DFT results

* monoclinic HfO2, H_i-F_i, net spin moment: 1 μB for charge -1, 0 μB for charge -2, metastable defect configuration for charge -2: HSE (remark: one charge is never the lowest (negative U); the pair isn't bound at some charges; one charge would lose its carrier to a band; the host also self-traps holes; such values missed their lab check) FWHM at 0 K of the luminescence from hole capture by a centre of charge -2 0.47 eV
* beta-Si3N4 (P63/m), O on N's site, on the N site with 3 Si neighbours at a mean 1.73 Å, net spin 1 μB at charge 0 and 0 μB at charge -1: DD-r2SCAN (remark: one charge is never the lowest (negative U); such values missed their lab check) emission linewidth at 0 K for electron capture by the 0 charge state 0.66 eV, FWHM at 0 K of the luminescence from hole capture by a centre of charge -1 0.65 eV